We ran LDA on a neutral missing copper atom (7-fold site) in trigonal magnesium copper arsenide (MgCuAs) (#156) (54-atom cell, from the pure elements) (remark: doubtful: it includes the strain energy of another functional's geometry) and found that its E_f is -0.46 eV.

When the neutral carbon interstitial in orthorhombic calcium palladium germanide (Ca3PdGe3) (#63) (28-atom cell, from the pure elements) is calculated with MACE-MPA-0 (machine-learned potential), the E_f is 1.92 eV.

When a neutral Sr vacancy in SrPd3Si (P4/nmm) (40-atom cell, from the pure elements) is calculated with OFR2 (remark: doubtful: it includes the strain energy of another functional's geometry), the E_f is 4.25 eV.

When a neutral missing boron atom in hexagonal ordered Nb2In0.5Ga0.5B (#187) (32-atom cell, from the pure elements) is calculated with HSE (remark: doubtful: it includes the strain energy of another functional's geometry), the E_f is 3.57 eV.

When a neutral native sulfur interstitial in monoclinic Cd5HgS3Se3 (#8) (36-atom cell, from the pure elements) is calculated with GGA-PBEsol, the E_f is 1.12 eV.

We ran GAM on a neutral missing antimony atom in tetragonal zirconium antimonide (Zr2Sb) (#139) (30-atom cell, Zr-rich) (remark: doubtful: it includes the strain energy of another functional's geometry) and found that its E_f is 2.96 eV.

We ran LDA on a neutral tantalum antisite on the sodium site in rhombohedral sodium bismuth tantalum oxide (NaBi2TaO6) (#146) (40-atom cell, from the pure elements) (remark: doubtful: it includes the strain energy of another functional's geometry) and found that its E_f is 2.11 eV.

When a neutral native palladium interstitial in rhombohedral palladium nickel selenide (PdNi3Se6) (#146) (30-atom cell, from the pure elements) is calculated with r2SCAN+rVV10, the E_f is 0.05 eV.

When a neutral native sulfur interstitial in monoclinic NbW3S7Se (#8) (24-atom cell, from the pure elements) is calculated with PET-OMat-S (machine-learned potential) (remark: doubtful: it includes the strain energy of another functional's geometry), the E_f is 2.97 eV.

When a neutral missing rubidium atom (8-fold site) in triclinic Rb2AgAsS4 (#2) (32-atom cell, from the pure elements) is calculated with HSE (remark: doubtful: it includes the strain energy of another functional's geometry), the E_f is 3.92 eV.

We ran rMS-RPBEl on a neutral C interstitial in BaPd2P (I41/amd) (32-atom cell, from the pure elements) (remark: doubtful: it includes the strain energy of another functional's geometry) and found that its E_f is 2.16 eV.

When a neutral missing chlorine atom (site 2 of 2) in orthorhombic francium gold chloride (Fr4AuCl3) (#65) (32-atom cell, from the pure elements) is calculated with GGA-PBEsol, the E_f is 4.10 eV.

When a neutral lanthanum antisite on the gallium site (site 1 of 4) in tetragonal intermetallic La2Au3Ga5 (#115) (30-atom cell, from the pure elements) is calculated with r²SCAN, the E_f is -0.17 eV.

We ran r2SCAN+rVV10+SOC on a neutral tellurium antisite on the palladium site (site 3 of 3) in trigonal Ti2Pd3Te8Se2 (#156) (45-atom cell, from the pure elements) (remark: doubtful: it includes the strain energy of another functional's geometry) and found that its E_f is 1.63 eV.

When a neutral missing sodium atom (site 2 of 2) in rhombohedral sodium indium bismuth iodide (Na2InBiI6) (#146) (40-atom cell, from the pure elements) is calculated with HSE (remark: doubtful: it includes the strain energy of another functional's geometry), the E_f is 2.99 eV.

When a neutral missing tellurium atom (site 3 of 4) in trigonal Mo3VSe4Te4 (#156) (36-atom cell, from the pure elements) is calculated with r2SCAN+rVV10, the E_f is 2.70 eV.